compound	space group	theory	remark	surface energy γ [J/m2]
Nb₆O(201) surface	P4₂/mnm, No. 136	r²SCAN	-	2.30
MgCoGa₂(100) surface	I4/mmm, No. 139	r²SCAN	perhaps lowered by a distortion	0.57